| compound | functional | remark | n-SBH [eV] | p-SBH [eV] |
|---|---|---|---|---|
| cubic TmMg(110)/tetragonal ZnF2(110) interface | r2SCAN+rVV10 with HSE06 band edges | this method failed a lab check: a barrier's change between two metals on one substrate; 4f levels left out | 0.289 | 5.86 |